DFT results

When mixed H/Br-terminated Si(111) (H:Br = 2:1) is calculated with PBEsol, the grafting energy is -0.254 eV per site.
We ran PBEsol on Si-face 3C-SiC(111) terminated with 2/3 F and 1/3 Br and found that its grafting energy is -0.919 eV per site.
When H/SH-modified Ge(111) (θ_H = 2/3, θ_SH = 1/3) is calculated with our DFT code (LDA), the grafting energy is -0.125 eV per site, the ionisation potential is 4.69 eV and the electron affinity is 4.69 eV.
We ran VASP (PBE) on −1%-strained Si(111) with a 1:1:1 mixed CN/F/I termination and found that its grafting energy is -0.490 eV per site, its ionisation potential is 6.49 eV and its electron affinity is 6.00 eV.
We ran PBEsol on F on diamond (111) at +1% strain and found that its grafting energy is 1.24 eV per site.
We ran PBEsol on ⅔ N + ⅓ OH on diamond (111) at +1.5% strain and found that its grafting energy is 0.984 eV per site.
When the 1:1:1 Br/Cl/OH-terminated Si(111) surface (ε = −1.5%) is calculated with VASP (PBE), the grafting energy is -0.569 eV per site, the ionisation potential is 5.23 eV and the electron affinity is 4.80 eV.